Computed values

monoclinic Sc2Zr2O7 (C2/m), (010) slab, slab thickness = 4.4 Å | HSE06 hybrid DFT | surface energy: 1.18 J/m2